Crystal  Space group  Case  Method  Result
Sr2CuSi2O7  P-421m  N substituting for O (site 1 of 3), 7.14% N  DFT-PBEsol  total magnetization of the cell 3 μB; maximum atom-resolved spin moment 0.721 μB
Y₆Rh₅Ga  C2/m, #12  point defect V(Y)[0] (next to 2 Ga, 6 Rh and 6 Y), periodic cell with 24 atoms  DFT-r2SCAN  average outward displacement of the defect's nearest neighbors 0.061 Å; greatest distance moved by any host atom 1.301 Å